Relaxed structures from a DFT study of an As dangling bond (backed by two Ga and one In) near the interface of Al2O3 on In0.5Ga0.5As(110)

They can include metastable forms and reference structures, such as a clean host or a free molecule. Learned potentials proposed many of the starting structures, and made any amorphous part.

A reaction's end (Al60As54Ga30H5In24O91, net moment 1 μB), relaxed in r2SCAN:
264
Lattice="11.849 0 0 0 12.4576 0 0.4713 -0.3127 30.4117" pbc="T T T"
As 1.614 4.078 0.149
As 1.605 8.184 0.184
As 7.347 8.241 0.168
As 1.584 12.366 0.331
As 7.827 4.11 0.425
Ga 3.063 6.135 0.481
Ga 9.081 1.875 0.639
Ga 8.889 6.438 0.644
Ga 8.921 10.025 0.703
Ga 2.709 10.246 0.827
As 7.719 12.264 0.797
Ga 2.705 2.03 0.857
H 8.51 12.269 2.089
In 0.198 4.075 2.361
In 0.254 8.17 2.431
In 6.1 4.1 2.474
In 6.043 8.156 2.453
In 0.143 12.293 2.519
As 10.468 1.973 2.647
As 4.426 2.059 2.605
As 4.42 6.104 2.569
As 10.417 6.151 2.552
As 4.388 10.198 2.615
As 10.416 10.184 2.64
In 5.82 12.344 2.682
As 1.671 4.045 4.579
As 7.638 4.027 4.609
Ga 3.11 6.078 4.649
Ga 9.009 6.111 4.622
As 1.725 8.145 4.611
As 7.603 8.162 4.586
As 1.71 12.323 4.642
Ga 8.977 1.941 4.659
Ga 3.043 1.98 4.684
Ga 3.052 10.234 4.701
Ga 8.964 10.234 4.652
As 7.576 12.324 4.664
As 10.339 1.921 6.741
In 6.04 3.999 6.702
In 11.934 4.003 6.669
As 4.431 6.064 6.729
As 10.339 6.079 6.71
In 6.028 8.142 6.691
In 11.937 8.153 6.654
As 4.437 10.227 6.746
As 10.341 10.236 6.704
In 11.946 12.311 6.706
As 4.413 1.939 6.752
In 6.016 12.321 6.767
As 1.673 8.142 8.745
Ga 3.026 1.924 8.813
Ga 8.989 1.908 8.836
As 1.652 3.988 8.784
As 7.626 3.977 8.8
Ga 3.033 6.06 8.766
Ga 8.979 6.064 8.789
As 7.621 8.141 8.78
Ga 3.045 10.214 8.791
Ga 8.985 10.22 8.773
As 1.677 12.293 8.802
As 7.621 12.297 8.833
As 4.436 6.034 10.797
In 11.926 8.128 10.823
As 4.431 10.199 10.842
As 10.321 10.212 10.846
As 4.388 1.896 10.891
In 6.01 3.948 10.868
In 11.928 3.961 10.896
As 10.334 6.041 10.869
In 6.019 8.116 10.861
In 5.998 12.298 10.89
In 11.945 12.277 10.897
As 10.32 1.884 10.956
Ga 3.117 6.022 12.862
Ga 8.941 6.013 12.925
As 1.731 8.082 12.85
Ga 3.091 10.16 12.91
Ga 8.878 10.227 12.86
Ga 3.064 1.889 12.996
Ga 8.914 1.873 13.036
As 1.72 3.967 12.952
As 7.563 3.956 12.988
As 7.59 8.099 12.958
As 1.722 12.244 12.969
As 7.489 12.285 13.04
In 11.856 8.08 14.802
As 10.302 10.144 14.822
As 4.396 6.025 14.969
As 10.334 5.972 14.952
As 4.413 10.082 15.007
In 11.883 12.212 14.977
As 4.412 1.936 15.126
As 10.444 1.928 15.076
In 12.044 3.998 15.077
In 6.065 8.042 15.106
In 6.052 3.958 15.157
In 5.91 12.231 15.212
H 8.639 0.029 15.737
Ga 2.637 6.328 16.683
Ga 2.734 9.923 16.793
Ga 8.992 9.986 16.889
As 1.739 12.245 16.965
As 7.899 12.231 17.033
Ga 2.859 2.007 17.051
As 7.88 3.729 17.075
Ga 9.05 5.901 17.076
As 1.087 8.148 17.091
As 7.606 7.938 17.249
As 1.526 4.177 17.328
Ga 9.718 1.84 17.468
O 3.661 6.707 18.245
H 3.528 9.558 18.185
O 10.357 10.044 18.3
O 10.819 2.971 18.555
O 10.037 5.647 18.811
O 10.524 0.611 18.945
O 3.482 1.549 18.904
O 5.11 4.222 19.109
Al 11.431 4.603 19.177
Al 11.002 11.43 19.194
Al 2.193 0.217 19.304
Al 3.926 5.445 19.436
Al 3.858 8.054 19.398
H 8.785 3.524 19.606
O 5.299 9.104 19.567
Al 7.129 8.391 19.762
Al 9.775 9.152 19.753
O 8.079 9.908 19.758
O 0.81 11.296 19.764
O 8.863 7.689 19.926
Al 11.261 1.933 20
Al 4.178 2.83 19.969
O 6.332 11.712 19.981
O 2.874 4.208 20.191
Al 8.856 5.965 20.194
O 3.281 11.329 20.169
O 1.185 1.447 20.26
O 8.354 4.062 20.284
Al 6.483 4.206 20.316
O 0.744 5.786 20.335
O 7.01 6.006 20.25
O 2.262 8.474 20.25
Al 4.973 10.681 20.316
O 5.992 2.426 20.389
Al 1.926 10.199 20.518
O 4.377 6.752 20.551
Al 6.368 0.8 20.75
O 11.323 8.651 20.667
O 11.129 3.689 20.8
Al 0.812 7.485 20.849
O 10.11 10.864 20.759
Al 8.149 11.251 20.842
O 8.103 0.607 21.103
Al 1.718 4.703 21.44
O 6.728 8.145 21.537
Al 5.851 6.551 21.555
O 10.719 1.225 21.651
O 3.647 2.271 21.652
Al 1.975 1.885 21.77
O 5.555 4.662 21.85
O 9.77 5.978 21.842
O 5.28 0.494 22.049
Al 11.216 10.035 21.969
O 1.229 10.057 22.14
O 5.003 10.292 22.082
Al 10.195 4.271 22.208
Al 9.068 1.446 22.259
O 1.258 3.286 22.505
O 7.797 10.673 22.501
O 8.853 3.14 22.738
O 2.659 5.52 22.688
O 0.57 7.133 22.659
Al 6.498 9.445 22.661
O 1.525 0.571 22.909
Al 10.604 7.214 22.939
Al 11.586 0.473 22.989
Al 4.895 2.055 22.984
O 5.197 6.688 23.188
O 10.436 8.958 23.159
Al 4.735 11.692 23.185
Al 4.385 5.103 23.274
O 11.091 11.324 23.304
O 11.19 4.473 23.665
Al 1.962 9.733 23.71
O 9.031 0.54 23.791
O 2.884 8.256 23.83
O 6.48 1.987 23.913
Al 1.974 6.682 23.888
O 4.343 3.506 24.029
O 4.125 0.807 24.145
Al 7.641 3.301 24.146
O 3.202 10.97 24.121
Al 0.574 3.131 24.23
O 6.095 8.836 24.244
Al 7.923 11.586 24.162
O 6.175 11.693 24.181
O 11.354 1.65 24.289
Al 4.517 7.724 24.416
Al 2.384 0.66 24.481
O 10.123 6.778 24.584
Al 10.698 10.106 24.59
O 6.99 4.765 24.684
O 2.123 2.337 24.943
O 3.585 6.1 24.909
O 0.692 9.748 24.907
O 8.854 10.325 24.981
Al 9.795 1.451 25.153
Al 11.236 5.403 25.216
Al 5.868 0.634 25.302
O 8.885 2.944 25.383
O 0.904 6.463 25.367
Al 3.738 2.907 25.571
O 12.104 3.903 25.816
O 7.57 0.308 25.927
Al 6.534 8.549 25.938
Al 3.306 11.071 25.949
O 2.076 -0.114 26.027
O 7.515 7.055 26.076
Al 9.269 7.079 26.118
O 4.802 8.207 26.166
Al 6.864 5.347 26.296
O 4.895 11.541 26.339
O 4.974 1.851 26.365
O 10.767 10.356 26.381
Al 3.787 5.694 26.632
O 2.998 4.069 26.737
O 10.198 5.692 26.724
O 10.153 1.401 26.848
O 2.508 9.766 26.818
Al 0.643 9.983 26.759
Al 8.972 10.131 26.794
O 7.112 9.857 26.967
O 5.374 5.463 27.065
Al 1.174 6.855 27.12
Al 8.981 3.075 27.158
Al 1.327 3.72 27.215
O 9.443 8.4 27.275
O 7.74 4.339 27.502
O 2.882 7.014 27.451
Al 3.709 8.618 27.534
O 12.146 8.313 27.576
Al 7.865 0.327 27.67
Al 5.725 10.779 27.72
Al 1.76 0.376 27.789
O 0.953 2.029 27.794
O 0.735 5.306 27.931
O 0.5 11.516 27.941
O 9.061 11.502 27.981
Al 4.934 1.255 28.115
Al 11.102 1.884 28.235
O 8.023 1.982 28.199
O 6.247 -0.087 28.342
O 3.365 0.604 28.317
O 10.399 3.528 28.288
Al 10.847 5.239 28.312
O 4.697 9.635 28.512
Al 10.658 8.275 28.606
Al 6.959 3.324 28.844
Al 10.718 11.512 28.761
O 5.428 2.611 29.047
O 10.499 6.621 29.333
O 10.698 0.741 29.498
O 10.575 9.838 29.475
H 4.604 5.831 29.746

A reaction's end (Al60As54Ga30H5In24O91, net moment 1 μB), relaxed in r2SCAN:
264
Lattice="11.849 0 0 0 12.4576 0 0.4713 -0.3127 30.4117" pbc="T T T"
As 1.633 4.074 0.132
As 1.603 8.179 0.2
As 7.34 8.234 0.179
As 1.565 12.355 0.347
As 7.806 4.085 0.426
Ga 3.072 6.142 0.496
Ga 9.075 1.848 0.622
Ga 8.868 6.423 0.666
Ga 8.917 10.014 0.719
Ga 2.703 2.013 0.848
Ga 2.694 10.246 0.847
As 7.707 12.248 0.789
H 8.494 12.267 2.085
In 0.2 4.082 2.342
In 0.249 8.173 2.445
In 6.096 4.111 2.485
In 6.042 8.166 2.466
In 0.141 12.299 2.536
As 10.469 1.981 2.625
As 4.423 2.07 2.599
As 4.419 6.117 2.587
As 10.414 6.151 2.56
As 4.391 10.21 2.614
As 10.415 10.191 2.65
In 5.82 12.358 2.686
Ga 8.983 1.975 4.639
As 1.677 4.076 4.565
As 7.644 4.06 4.609
Ga 9.018 6.138 4.634
As 1.726 8.175 4.624
As 7.614 8.19 4.589
As 1.72 12.353 4.644
Ga 3.049 2.012 4.682
Ga 3.111 6.111 4.665
Ga 3.059 10.262 4.696
Ga 8.97 10.264 4.658
As 7.585 12.357 4.661
As 4.429 1.992 6.746
As 10.352 1.975 6.712
In 6.051 4.055 6.702
In 11.95 4.056 6.661
As 4.441 6.117 6.744
As 10.355 6.13 6.719
In 6.043 8.188 6.693
In 11.948 8.204 6.675
As 4.456 10.276 6.726
As 10.353 10.288 6.707
In 0.107 12.365 6.701
In 6.03 12.373 6.767
As 1.705 -0.091 8.779
As 7.642 -0.084 8.828
Ga 3.052 2 8.812
Ga 9.007 1.989 8.8
As 1.679 4.064 8.771
As 7.641 4.057 8.791
Ga 3.05 6.137 8.788
Ga 9.005 6.136 8.802
As 1.69 8.217 8.765
As 7.643 8.208 8.778
Ga 3.066 10.285 8.763
Ga 9 10.292 8.775
As 4.434 6.131 10.841
In 6.035 8.198 10.849
As 4.463 10.289 10.793
As 10.352 10.297 10.84
In 6.017 -0.064 10.887
In 11.967 -0.084 10.859
As 4.418 2 10.893
As 10.365 1.992 10.884
In 6.033 4.063 10.863
In 11.971 4.065 10.886
As 10.368 6.141 10.887
In 11.967 8.219 10.865
Ga 3.128 10.293 12.849
Ga 8.893 10.32 12.835
As 1.751 -0.101 12.917
Ga 8.962 2.016 12.938
Ga 3.123 6.142 12.929
As 1.757 8.22 12.916
As 7.574 -0.036 12.992
Ga 3.103 1.998 13.006
As 1.745 4.075 12.961
As 7.619 4.096 12.95
Ga 9.006 6.159 12.966
As 7.598 8.202 12.952
In 11.841 -0.128 14.847
As 10.283 10.259 14.822
As 10.432 2.022 14.944
As 4.529 10.334 14.871
In 12.009 4.106 15.044
As 10.415 6.184 15.021
In 11.982 8.297 14.973
As 4.43 2.046 15.147
In 6.165 4.02 15.132
As 4.413 6.101 15.06
In 6.007 8.193 15.051
In 6.086 -0.023 15.205
Ga 2.601 6.438 16.819
Ga 3.003 10.365 16.754
As 1.563 -0.071 16.901
Ga 8.956 10.16 16.874
Ga 2.73 2.066 16.986
Ga 9.002 5.957 17.047
As 7.959 -0.031 17.096
As 7.815 3.854 17.223
As 7.581 8.092 17.206
As 1.405 8.518 17.192
Ga 9.546 2.093 17.251
As 1.443 4.272 17.316
H 5.476 6.115 17.353
H 6.352 4.88 17.971
H 4.002 10.587 17.994
O 5.596 5.553 18.134
O 10.296 9.975 18.302
O 10.805 2.89 18.469
O 3.419 6.591 18.536
O 3.265 1.492 18.849
O 9.963 5.627 18.932
O 10.425 0.484 19.026
Al 11.322 4.503 19.194
Al 10.99 11.362 19.154
Al 2.014 0.159 19.282
Al 4.237 5.214 19.353
O 5.89 12.112 19.426
O 5.128 9.083 19.536
O 5.208 3.622 19.625
Al 7.003 8.616 19.649
Al 3.882 7.81 19.695
Al 9.788 9.065 19.739
O 0.783 11.159 19.698
O 8.004 10.038 19.837
O 8.682 7.724 19.932
Al 4.848 10.85 19.934
Al 11.065 1.848 19.96
Al 3.752 2.682 20.016
O 2.878 4.233 20.114
O 3.145 11.365 20.229
O 1.015 1.394 20.254
Al 8.989 6.087 20.34
Al 6.645 0.806 20.436
O 0.694 5.675 20.431
O 2.33 8.376 20.43
O 4.727 6.468 20.563
Al 1.906 10.133 20.55
O 7.507 2.391 20.671
O 11.293 8.469 20.682
O 10.852 3.646 20.765
Al 6.542 3.829 20.784
O 7.335 5.452 20.832
O 10.224 10.667 20.793
Al 0.816 7.368 20.91
O 8.106 0.173 21.169
Al 8.513 11.005 21.151
Al 1.781 4.652 21.449
O 6.671 8.191 21.442
O 10.494 1.277 21.637
Al 6.104 6.557 21.639
O 3.423 2.141 21.652
O 5.536 0.946 21.787
Al 1.74 1.776 21.81
O 5.192 10.575 21.803
O 9.852 5.985 21.924
Al 8.742 1.599 22.017
Al 11.254 9.904 22.046
O 5.516 3.947 22.231
O 1.198 9.963 22.161
Al 10.217 4.236 22.312
O 1.152 3.278 22.474
Al 6.443 9.519 22.598
O 2.729 5.466 22.696
O 0.619 7.082 22.73
O 7.942 10.436 22.678
O 8.753 3.275 22.781
Al 5.012 12.042 22.79
O 1.264 0.488 22.904
Al 4.906 2.288 22.942
Al 11.275 0.471 23.004
Al 10.679 7.149 23.056
O 5.31 6.51 23.177
O 10.439 8.87 23.22
O 10.989 11.251 23.316
Al 4.405 4.992 23.436
O 8.962 0.604 23.685
O 11.203 4.448 23.746
Al 1.933 9.656 23.745
O 2.929 8.194 23.81
O 4.102 0.752 23.85
Al 2.008 6.612 23.914
O 6.235 11.766 23.994
O 6.408 2.007 24.055
O 6.037 8.796 24.141
O 3.003 10.99 24.129
Al 7.542 3.346 24.193
O 4.163 3.444 24.181
Al 7.977 11.597 24.198
Al 2.37 0.416 24.343
O 11.221 1.668 24.301
Al 0.551 3.032 24.28
Al 4.558 7.637 24.38
Al 10.681 10.056 24.644
O 10.159 6.724 24.674
O 6.81 4.767 24.758
O 2.046 2.13 24.887
O 3.648 6.039 24.918
O 0.643 9.628 24.924
O 8.874 10.325 25.05
Al 9.651 1.481 25.115
Al 5.863 0.613 25.23
Al 11.268 5.337 25.303
O 8.804 2.996 25.411
O 0.952 6.39 25.407
Al 3.576 2.725 25.624
O 7.586 0.255 25.878
O 12.134 3.832 25.876
Al 6.546 8.537 25.861
Al 3.315 11.01 25.908
O 2.129 -0.146 26.045
O 7.519 7.038 26.055
O 4.836 8.147 26.114
Al 9.273 7.022 26.183
O 4.944 11.431 26.212
O 4.854 1.687 26.333
Al 6.818 5.353 26.374
O 10.778 10.288 26.445
Al 3.784 5.589 26.66
O 10.072 1.396 26.82
O 2.963 3.975 26.771
O 10.194 5.628 26.787
O 2.523 9.687 26.78
Al 0.66 9.914 26.778
Al 8.977 10.075 26.841
O 7.121 9.805 26.932
Al 8.96 3.074 27.183
O 5.354 5.471 27.193
Al 1.192 6.808 27.161
Al 1.305 3.671 27.321
O 9.439 8.343 27.332
O 2.905 6.951 27.443
O 7.727 4.345 27.547
Al 3.744 8.552 27.486
Al 7.877 0.302 27.636
O 12.157 8.256 27.612
Al 5.73 10.731 27.654
Al 1.776 0.311 27.775
O 0.94 1.955 27.813
O 0.523 11.454 27.95
O 0.725 5.276 27.981
O 9.051 11.468 27.991
Al 4.917 1.178 28.101
Al 11.074 1.819 28.195
O 7.976 1.962 28.18
O 6.245 -0.135 28.274
O 10.399 3.475 28.315
O 3.369 0.506 28.363
Al 10.84 5.19 28.379
O 4.711 9.591 28.455
Al 10.672 8.233 28.647
Al 10.728 11.459 28.748
Al 6.921 3.297 28.851
O 5.392 2.566 28.996
O 10.5 6.584 29.383
O 10.682 0.689 29.47
O 10.577 9.804 29.494
H 4.626 5.842 29.777

A reaction's end (Al60As54Ga30H5In24O91, net moment 1 μB), relaxed in r2SCAN:
264
Lattice="11.849 0 0 0 12.4576 0 0.4713 -0.3127 30.4117" pbc="T T T"
As 1.607 4.063 0.123
As 1.59 8.173 0.19
As 7.346 8.252 0.161
As 1.554 12.329 0.347
As 7.823 4.114 0.431
Ga 3.053 6.128 0.469
Ga 9.076 1.874 0.643
Ga 8.883 6.453 0.658
Ga 8.925 10.032 0.707
Ga 2.68 1.997 0.833
As 7.711 12.264 0.791
Ga 2.681 10.228 0.871
H 8.497 12.273 2.086
In 0.18 4.073 2.338
In 0.241 8.165 2.437
In 6.036 8.152 2.442
In 6.086 4.096 2.469
In 0.13 12.287 2.539
As 4.405 2.057 2.583
As 4.408 6.102 2.556
As 10.405 6.149 2.563
As 4.383 10.192 2.629
As 10.459 1.97 2.652
As 10.404 10.181 2.651
In 5.805 12.346 2.672
As 1.659 4.05 4.556
As 7.62 4.03 4.609
Ga 3.097 6.083 4.634
Ga 8.994 6.111 4.63
As 1.715 8.15 4.614
As 7.589 8.162 4.58
Ga 8.944 10.236 4.649
As 1.706 12.328 4.647
Ga 8.961 1.945 4.657
Ga 3.033 1.987 4.67
Ga 3.044 10.237 4.712
As 7.559 12.328 4.659
In 11.922 4.01 6.648
As 10.324 1.93 6.736
As 4.4 1.952 6.741
In 6.029 4.009 6.705
As 4.417 6.071 6.712
As 10.329 6.086 6.713
In 6.013 8.147 6.682
In 11.921 8.163 6.65
As 10.326 10.247 6.694
In 11.931 12.321 6.697
As 4.427 10.234 6.754
In 5.999 12.333 6.764
Ga 3.016 6.071 8.742
As 1.656 8.154 8.742
Ga 3.012 1.944 8.802
Ga 8.975 1.925 8.83
As 1.633 4.003 8.767
As 7.613 3.994 8.804
Ga 8.972 6.074 8.795
As 7.616 8.151 8.763
Ga 3.03 10.225 8.796
Ga 8.964 10.24 8.753
As 1.669 12.309 8.784
As 7.603 12.315 8.831
As 4.417 6.048 10.766
In 6.004 8.123 10.829
In 11.9 8.15 10.814
As 4.43 10.208 10.839
As 10.305 10.239 10.818
As 4.38 1.924 10.877
As 10.301 1.91 10.948
In 6.006 3.97 10.879
In 11.912 3.981 10.882
As 10.309 6.059 10.891
In 5.98 12.321 10.894
In 11.928 12.308 10.863
Ga 3.076 6.064 12.809
As 1.7 8.126 12.844
Ga 8.843 10.254 12.809
As 1.703 3.995 12.936
Ga 8.9 6.015 12.948
As 7.568 8.123 12.932
Ga 3.097 10.185 12.909
As 1.763 12.269 12.89
Ga 3.075 1.934 12.99
Ga 8.912 1.911 13.043
As 7.514 3.969 13.032
As 7.49 12.321 13.034
In 11.803 8.084 14.78
As 10.274 10.169 14.75
In 11.882 12.204 14.813
As 4.357 6.069 14.893
As 10.467 1.874 15.04
As 10.296 5.977 14.982
In 5.994 8.133 15.03
As 4.377 10.186 15.049
In 12.019 3.998 15.063
As 4.367 1.926 15.166
In 6.001 3.974 15.236
In 5.988 12.288 15.257
Ga 2.573 6.377 16.605
Ga 2.631 9.977 16.791
Ga 8.983 10.114 16.814
Ga 2.687 1.98 16.998
As 8.025 3.63 17.043
As 1.509 12.235 16.973
As 7.913 -0.15 17.08
Ga 9.021 5.893 17.128
H 6.018 6.259 17.099
As 1.02 8.17 17.073
As 7.622 8.046 17.197
As 1.504 4.239 17.311
Ga 9.765 1.835 17.449
O 5.879 5.441 17.59
O 3.594 6.823 18.17
H 3.369 9.604 18.243
H 7.274 3.58 18.335
O 10.33 10.029 18.253
O 10.944 2.916 18.588
O 3.268 1.508 18.845
Al 4.691 5.628 18.812
O 10.45 0.563 18.965
O 9.931 5.559 18.975
Al 11.089 11.42 19.035
Al 2.085 0.142 19.334
Al 11.411 4.547 19.272
Al 3.896 8.104 19.345
O 5.273 9.277 19.489
O 5.953 12.11 19.505
O 4.773 4.058 19.595
Al 7.064 8.719 19.62
Al 9.82 9.171 19.73
O 0.832 11.107 19.664
O 8.092 10.126 19.816
O 8.748 7.791 19.89
Al 11.187 1.863 20.038
Al 3.548 2.841 19.965
Al 4.947 10.909 20.145
O 4.884 6.754 20.194
O 3.217 11.359 20.202
O 6.98 2.518 20.254
Al 8.946 6.141 20.335
O 2.359 8.383 20.321
O 1.016 1.202 20.351
O 2.027 3.564 20.371
O 0.658 5.77 20.372
Al 6.542 0.885 20.524
Al 1.976 10.124 20.502
Al 6.271 3.98 20.664
O 7.251 5.52 20.738
O 11.333 8.571 20.654
O 10.275 10.802 20.749
O 10.991 3.696 20.889
Al 0.844 7.444 20.854
O 8.176 0.421 21.102
Al 8.553 11.2 21.075
O 6.775 8.281 21.417
Al 6.058 6.706 21.492
O 3.591 2.147 21.628
Al 1.483 4.666 21.574
O 10.626 1.264 21.703
Al 1.845 2.023 21.719
O 9.798 6.024 21.932
O 5.167 10.524 21.925
O 5.569 0.771 21.975
Al 11.321 9.996 21.979
O 1.283 9.999 22.122
Al 8.951 1.492 22.231
O 5.464 3.979 22.21
Al 10.168 4.278 22.341
O 2.672 5.486 22.621
Al 6.535 9.564 22.599
O 7.955 10.615 22.607
O 8.734 3.212 22.692
O 1.147 3.291 22.731
O 0.612 7.088 22.679
O 1.466 0.64 22.913
Al 4.953 2.271 22.942
Al 11.543 0.509 23.015
O 5.219 6.553 22.996
Al 10.676 7.219 23.027
Al 4.888 11.931 23.013
O 10.495 8.953 23.159
Al 4.347 5.005 23.326
O 11.11 11.32 23.28
Al 2.041 9.728 23.694
O 8.986 0.578 23.767
O 11.098 4.467 23.803
O 2.96 8.226 23.75
Al 2.024 6.661 23.87
O 4.161 0.839 24.022
O 6.454 2.045 24.083
O 6.144 8.759 24.104
O 3.243 10.993 24.052
O 6.225 11.729 24.127
Al 7.598 3.36 24.187
O 4.204 3.493 24.188
Al 7.967 11.606 24.232
Al 4.599 7.663 24.3
Al 2.427 0.614 24.407
O 11.279 1.615 24.375
Al 0.541 3.038 24.403
Al 10.752 10.112 24.586
O 6.985 4.851 24.702
O 10.204 6.838 24.672
O 3.673 6.083 24.846
O 0.747 9.724 24.874
O 8.917 10.333 25.006
O 2.081 2.227 25.076
Al 9.695 1.434 25.189
Al 5.898 0.681 25.273
Al 11.273 5.408 25.302
O 8.862 2.976 25.399
O 0.982 6.435 25.378
Al 3.669 2.823 25.676
Al 6.582 8.569 25.847
O 7.641 0.296 25.919
O 12.12 3.906 25.928
Al 3.38 11.049 25.87
O 2.137 -0.161 25.992
O 4.856 8.207 26.044
O 7.565 7.092 26.077
Al 9.314 7.107 26.184
Al 6.893 5.39 26.332
O 4.957 11.526 26.295
O 4.944 1.785 26.399
O 10.834 10.337 26.373
Al 3.823 5.665 26.599
Al 0.712 9.98 26.735
O 3.005 4.071 26.796
O 10.214 5.702 26.785
O 2.576 9.743 26.753
Al 9.037 10.125 26.808
O 10.12 1.434 26.882
O 7.162 9.859 26.898
O 5.401 5.518 27.093
Al 1.229 6.862 27.136
Al 8.997 3.095 27.182
Al 1.35 3.73 27.336
O 9.491 8.418 27.339
O 2.945 7.01 27.399
Al 3.789 8.598 27.439
O 7.749 4.356 27.528
O 12.203 8.32 27.582
Al 7.915 0.325 27.679
Al 1.797 0.362 27.726
Al 5.778 10.761 27.673
O 0.968 2.004 27.818
O 0.547 11.508 27.929
O 0.761 5.347 27.984
O 9.116 11.497 27.987
Al 4.951 1.205 28.137
O 8.014 1.99 28.199
O 6.291 -0.115 28.328
O 3.374 0.571 28.349
Al 11.115 1.885 28.251
O 10.422 3.538 28.33
Al 10.874 5.252 28.369
O 4.773 9.585 28.438
Al 10.733 8.289 28.646
Al 10.777 11.51 28.781
Al 6.951 3.32 28.853
O 5.431 2.581 29.054
O 10.533 6.642 29.381
O 10.717 0.736 29.511
O 10.628 9.85 29.51
H 4.591 5.823 29.734
